First-principles data

## TiAl intermetallic (P4/mmm, No. 123), interstitial H (H_i) diffusion
PBEsol on rescaled r2SCAN geometries results
remark: not checked against measurements; run without spin, though r2SCAN would give the crystal moments
classical energy barrier to three-dimensional migration (no ZPE): 0.86 eV
ZPE-corrected 3D migration barrier (ZPE from r2SCAN): 0.86 eV

## a-InGaZnO4 at a low density of 5.53 g/cm³, H atom (neighbours Zn at 1.65 Å (which has 3 O), Zn at 1.72 Å (3 O); nearest O at 2.73 and 2.78 Å) at interstitial H (charge -1; as H on metal; nearest metals Zn at 1.7 Å, Zn at 1.7 Å, Ga at 3.3 Å, Zn at 3.5 Å and In at 3.7 Å)
DFT (r2SCAN) results
remark: such values missed their lab check, which had only other elements; a learned potential made the glass; usually not the lowest form at this charge
NQCC C_Q for ²H: 0.057 MHz
asymmetry ηQ of the quadrupole coupling tensor: 0.46

## amorphous oxide with a metal composition of In:Ga:Zn = 3:1:1, In atom (bonded to 6 O; 3.42 Å from the defect) at interstitial H (charge -1; as a hydroxyl; nearest metals In at 2.7 Å, In at 2.8 Å, In at 2.9 Å, Ga at 2.9 Å and Zn at 3.1 Å)
DFT (r2SCAN) results
remark: not checked against measurements; a learned potential made the glass; it may ionize in a larger cell; metals trap two of the electrons, and in HSE06 such forms are almost never as stable as charge +1; includes a lasting rearrangement of the glass; without the cell's charged background, about 0.2 eV higher per unit of positive charge; with the core hole its sign may differ
initial-state In 1s core-level binding energy shift relative to the In average in the defect-free film: -0.08 eV
initial-state chemical shift of the In 1s XPS binding energy from the same atom's defect-free value: 0.27 eV

## monoclinic (P21/c) HfO2 where Al and Ti occupy 12.5% and 6.25% of the cation sites and compensating vacancies occupy 3.12% of the O sites, fully relaxed, single Hf26Al4Ti2O62 SQS
r2SCAN+rVV10 results
effective number of nearest neighbors of Al: 5.0
mean bond length at Al sites: 1.893 Å
effective number of nearest neighbors of Hf: 6.4
mean bond length at Hf sites: 2.110 Å
effective number of nearest neighbors of Ti: 5.5
mean bond length at Ti sites: 1.964 Å

## near-interface trivalent germanium (two Ge back bonds, one O back bond), SiO2 on Ge(001), 0.6 Å into the Ge from interface 1, total charge 0, reaction: Ge• + H2 → Ge-H + H
hybrid DFT (HSE06) results
remark: one path at one site in one model; the released atom ends up bonded, not free; not checked against measurements
barrier for the forward reaction: 0.87 eV

## rhombohedral GeTe, Sc-for-Ge substitution (ScGe), Δμi = 0 for all elements, relative to the elemental phases
rev-vdW-DF2 with HSE06 band edges results
remark: not checked against measurements
defect formation enthalpy with the Fermi energy at midgap: -2.06 eV
q minimizing the formation energy E_f(q) at EF = Eg/2 above the VBM: 1 e

## Cl atom loss from gaseous SiHFCl2 to form SiHFCl
r2SCAN-D4//ωB97X-D3(BJ) results
remark: not checked against measurements
bond dissociation energy at 0 K: 4.76 eV

## the gas-phase dissociation TiOCl⁻ → TiO⁻ + Cl
ωB97M-V//ωB97X-D3(BJ) results
remark: not checked against measurements
ΔE_diss(0 K): 4.91 eV

## gas-phase dissociative electron attachment e⁻ + TaF5(OMe2) → TaF5⁻ + Me2O
ωB97M-V//ωB97X-D3(BJ) results
remark: not checked against measurements
thermodynamic threshold energy at 0 K: -0.05 eV

## Al(CH2CHCH2)(N(CH3)2)* → Al(CH2CHCH2)* + N(CH3)2* on Al/Co-terminated CoAl(110)
optB88-vdW//rev-vdW-DF2 results
remark: the same calculation in rev-vdW-DF2 missed its lab check
transition-state energy relative to the adsorbed reactant: 0.92 eV

## F at the Σ9 (221)[1-10] symmetric tilt grain boundary in fcc Ir, one solute atom per 0.89 nm²
DFT (r2SCAN) results
remark: not checked against measurements
segregation energy to the free surface, referenced to a substitutional solute in bulk Ir, without solute migration to another surface site after cleavage (negative favours segregation): -3.73 eV

## V_In with 3 added H near the a-HfO2/a-In3GaZn2O8 interface, distance from interface 1 into the amorphous In3GaZn2O8: 3.2 Å
hybrid DFT (HSE06) results
remark: one site in one model; includes a wider rearrangement of the stack; not checked against measurements
binding energy of 3 H relative to free atoms (positive = bound), in charge state 0 before and after: 13.29 eV

## gas-phase dissociative ionization e⁻ + Mo(MeCp)(NO) → Mo(NO) + MeCp⁺ + 2 e⁻
r2SCAN-D4//ωB97X-D3(BJ) results
remark: not checked against measurements; a ground state's spin is unsure
thermodynamic threshold energy at 0 K: 11.20 eV

## gaseous SiH(NH2)2, name: diamidohydridosilicon
ωB97X-D3(BJ) results
centre-to-ligand Si–H distance: 1.502 Å
centre-to-ligand Si–N distance: 1.724 Å
smallest angle between Si–H and Si–N bonds at the same Si atom: 104 °
max. bond angle H-Si-N: 116 °
N–Si–N valence angle: 106 °

## (001)-oriented polar orthorhombic Hf0.5Zr0.5O2 (space group Pca2_1) between short-circuited titanium-terminated TiN(111) electrodes, 8 cation planes thick, ordered alloy, at +2% biaxial strain, rock-salt TiN strained to fit the film, abrupt single-domain model, polarization counted from cubic fluorite
TASK on r2SCAN+rVV10 geometries results
remark: the same calculation in HSE06 missed its lab check; a band edge is near the Fermi level in r2SCAN+rVV10, so carriers may spill into the film
electron SBH at the interface on the tail side of the polarization vector: 0.93 eV
electron barrier height for polarization directed toward the interface: 0.16 eV
hole SBH at the interface on the tail side of the polarization vector: 4.40 eV
hole injection barrier at the electrode to which the polarization points: 5.17 eV

## the gas-phase dissociative ionization e⁻ + dmamp → (CH3)2NCH2C(CH3)2⁺ (rearranged) + O + 2 e⁻, parent molecule: 1-dimethylamino-2-methyl-2-propoxyl radical
r2SCAN-D4//ωB97X-D3(BJ) results
remark: not checked against measurements
thermodynamic threshold energy at 0 K: 9.74 eV

## product complex of the gas-phase ligand exchange Ir(acac)(cod) + BH3 → IrH(cod) + BH2OC(CH3)(CHC(CH3)(O)), singlet; acac: acetylacetonate, cod: 1,5-cyclooctadiene
ωB97X-D3(BJ) results
Ir–O distance (bond broken in the reaction): 2.87 Å
iridium-oxygen bond order from Mayer analysis for the bond that the reaction breaks: 0.00
B–H distance (bond broken in the reaction): 3.24 Å
boron-hydrogen bond order from Mayer analysis for the bond that the reaction breaks: 0.00
r(Ir–H) for the bond made in the reaction: 1.65 Å
Ir–H Mayer BO (bond made in the reaction): 0.81

## Si-N bond-breaking reaction of the SiON model cluster Si(NHSiH3)(OSiH3)(OH)-NHSiH3 by acid hydrolysis with H3O⁺ as the aqueous etchant, microsolvated by 3 extra waters, 1 mol/L etchant, associative route
LC-ωPBE-D3(BJ)/SMD//B3LYP-D4 results
remark: this method missed its lab check; in ωB97M-V/SMD it lies below a neighboring minimum, so is no barrier from that side
Gibbs free energy of the second transition state (H transfer) relative to the separated reactants at 25 °C: 37.2 kJ/mol
G(TS3, H transfer) − G(isolated reactants) at 25 °C: 46.1 kJ/mol

## interstitial O in amorphous In-Ga-Zn oxide (In:Ga:Zn = 2:1:2), at a site where it rests at charge 0 as a peroxide ion, with O bonded to Zn at 1.94 Å, Zn at 1.95 Å, and O bonded to Ga at 1.90 Å, Zn at 2.10 Å
hybrid DFT (HSE06) results
remark: a learned potential made the glass; not checked against measurements, and a related check on crystals missed; the RPA puts such levels lower in energy; one site in one model
Ec − ε(−2/0): 0.65 eV

## pristine Ru(0001), band of the C-C stretch of CH bonded to two C and Ru (mixed with the bend of CH bonded to two C and Ru; the 4th highest in wavenumber of 4 such; one mode per cell) at the reacting site after the step aniline → NHPh* + H* (aniline dissociates at a bond to H), cell area 1.0 nm²
DFT (PBEsol) results
remark: the product may have lower forms
mean bond distance of the stretching bonds: 1.443 Å

## polar orthorhombic (Pca21) ZrO2 with In on 3.12% of the cation sites and Ta on 3.12% of the cation sites, stress-free, one quasi-random Zr30InTaO64 cell
DFT (PBEsol) results
average low-frequency dielectric constant at constant strain: 26.4
static dielectric tensor component ε11 at fixed strain, with 1 along the long axis a: 22.7
κ along b (static, fixed strain): 29.0
static dielectric constant along the polar c axis at fixed strain: 27.5

## zinc-blende GaSb, C-for-Sb substitution (CSb), 1×10²⁰ cm⁻³ of defects in the -1 charge state, neglecting phonon-carrier scattering
HSE06 (partly with r2SCAN force constants) + T-matrix and Boltzmann transport results
remark: the same calculation in r2SCAN missed its lab check on dopants that give free carriers; the defect's scattering is probably a little low
kL (T = 300 K, boundary scattering length 20 nm): 3.50 W m-1 K-1
kL (T = 300 K, boundary scattering length 100 nm): 7.16 W m-1 K-1
kL (T = 300 K, boundary scattering length 1000 nm): 15.0 W m-1 K-1

## fragmentation of adsorbed C2H5 into CH3 and CH2 adspecies on Si-terminated TaSi2(10-12)
harmonic transition-state theory on rev-vdW-DF2 results
remark: this method missed its lab check on barriers
decadic logarithm of the forward rate coefficient in s⁻¹ at 200 °C: -5.7
decadic logarithm of the forward rate coefficient in s⁻¹ at 300 °C: -2.4
decadic logarithm of the forward rate coefficient in s⁻¹ at 400 °C: 0.0

## gas-phase reaction HfCl4 + Si(OH)(CH3)(OSiH3)2 → Hf(OSi(CH3)(OSiH3)2)Cl3 + HCl, second reactant: a molecular model of a silanol beside a methyl; surface modeled: a low-k organosilicate
PBE0-D3(BJ)//ωB97X-D3(BJ) results
remark: not checked against measurements
ΔrH(298 K): -14.3 kJ/mol

## Ni substituting for one Ti atom at a depth of 4.7 Å in Si-terminated C54 TiSi2(111), indexed with a < b < c
rev-vdW-DF2 results
remark: the clean surface is partly reconstructed
h_Ni above the clean-surface top atomic plane: -4.84 Å
off-site displacement of Ni: 0.16 Å
Ni–Si nearest-neighbour distance: 2.42 Å
Bader effective charge of Ni: -0.21 e
maximal displacement magnitude among host atoms: 0.17 Å

## amorphous SiO2 surface with an OH density of 4.1 nm⁻², reaction tBuCOOH → O2CtBu* + H* (by O-H scission, opening one of the surface's Si-O bonds; tBuCOOH = pivalic acid), 1.45 nm² supercell
ωB97M-V//r2SCAN+rVV10 results
remark: r2SCAN+rVV10 missed its lab check on barriers; one patch of a glass that a learned potential made; the slab has a lower form
activation barrier from the adsorbed state: 1.20 eV
transition-state energy referenced to the reactants at infinite separation: -0.10 eV

## wurtzite GaN doped with 25% Nd on the cation sites, zero stress, one Ga36Nd12N48 special quasirandom structure (SQS), single-domain
DFT (r2SCAN) results
remark: not checked against measurements
piezoelectric stress constant e33: 1.09 C/m2
piezoelectric stress constant e31: -0.59 C/m2
piezoelectric stress constant e15: -0.39 C/m2
effective piezoelectric stress coefficient e31,f of a clamped film: -1.04 C/m2

## Al-doped m-ZrO2 (space group P21/c), 6.25 cat.% Al, with 1.56% compensating and 3.12% uncompensated vacancies on the O sites, fully relaxed, single Zr30Al2O61 SQS
hybrid DFT (HSE06) results
remark: not checked against measurements
minimum pseudocubic lattice parameter: 5.137 Å
intermediate edge length of the pseudocubic cell: 5.162 Å
maximum pseudocubic lattice parameter: 5.299 Å

## gas-phase abstraction Ni(tmeda)Cl2 + H → Ni(tmeda)Cl + HCl, tmeda: tetramethylethylenediamine
transition-state theory with Eckart tunneling on PW6B95-D3(BJ)//ωB97X-D3(BJ) results
remark: not checked against measurements; in ωB97M-V at 300 °C it's limited by collisions, so only an upper bound; overstated, as the saddle lies below the reactants
log10 of the high-pressure-limit rate constant (cm³ molecule⁻¹ s⁻¹) at 100 °C: -8.7
log10 of the high-pressure-limit rate constant (cm³ molecule⁻¹ s⁻¹) at 200 °C: -8.6
log10 of the high-pressure-limit rate constant (cm³ molecule⁻¹ s⁻¹) at 300 °C: -8.6
log10 of the high-pressure-limit rate constant (cm³ molecule⁻¹ s⁻¹) at 400 °C: -8.5

## gaseous Si(CH2SiMe3)F3, name: trifluoro(trimethylsilylmethyl)silane
binary-encounter-Bethe (BEB) theory on Hartree-Fock orbitals with an ωB97M-V threshold results
remark: not checked against measurements
total ionization cross section at an incident electron energy of 12 eV: 0.283 Å²
total ionization cross section at an incident electron energy of 15 eV: 1.31 Å²
total ionization cross section at an incident electron energy of 20 eV: 4.81 Å²
total ionization cross section at an incident electron energy of 30 eV: 11.1 Å²
total ionization cross section at an incident electron energy of 50 eV: 16.7 Å²
total ionization cross section at an incident electron energy of 70 eV: 18.3 Å²

## HfReSi (hafnium rhenium silicide) (P-62m, No. 189), r²SCAN geometry
DFT (PBEsol) results
ρλ along the a axis at constant λ: 62.6 ×10⁻¹⁶ Ω m²
c-axis ρ₀λ figure of merit in the constant-mean-free-path approximation: 20.0 ×10⁻¹⁶ Ω m²
ratio λ/⟨σ⟩ of mean free path to direction-averaged conductivity (constant λ): 36.6 ×10⁻¹⁶ Ω m²

## bare Mo(110) surface, surface Mo atom (bonded to 10 Mo, and to C and Al of the adsorbate; 0.1 Å above the adsorbate-free surface's top heavy atom) beside the adsorbed product of the step AlMe2* → AlMe* + Me* (earlier: AlMe3 monomer dissociates at its bond to Me), adsorption density 0.89 nm⁻²
r2SCAN on r2SCAN+rVV10 geometries results
remark: the product may have lower forms
initial-state Bader charge of Mo (no core hole): 0.22 e
final-state partial charge on Mo from Bader analysis, including the charge of the core hole: -0.24 e